DFT results

When Zn3In2Se6 (R3) is calculated with r²SCAN+rVV10 and r²SCAN, the largest shear thickness coupling k2 is 1.1 %, the largest clamped film e31f is 0.23 C/m² and the largest harvesting figure is 0.58 GPa.
When AuCsS (Cmcm) (at 300 K) is calculated with r²SCAN+rVV10, the frequency below which heat is carried in 100 nm grains (50%) is 30 cm-1 and the frequency below which heat is carried in 100 nm grains (90%) is 66 cm-1.
When Sc2CF2 (P-3m1) (at 300 K) is calculated with r²SCAN+rVV10, the median speed (heat carriers along the worst direction) is 2.4 km/s and the median lifetime (heat carriers along the worst direction) is 2.4 ps.
When WVO4 (I41md) is calculated with r²SCAN+U, the energy above hull is 22 meV/atom and the density is 7.57 g/cm³.
We ran r²SCAN+SOC on Mg2Sn2As3P (C2) and found that its undoped Seebeck coefficient with scattering by density of states (600 K) is -968 μV/K and its undoped Seebeck coefficient with scattering by density of states (900 K) is -642 μV/K.
When PdZnTeO6 (P-31c) is calculated with r2SCAN meta-GGA, the highest polar longitudinal frequency is 694 cm-1.
When Al2Y6SiS14 (P3) is calculated with r2SCAN meta-GGA, the computed least direct gap is 3.00 eV.
We ran r2SCAN meta-GGA on luzonite Ga3AlAs4 (P-43m) (at 600 K) and found that its frequency below which heat is carried (50%) is 53 cm-1 and its frequency below which heat is carried (90%) is 115 cm-1.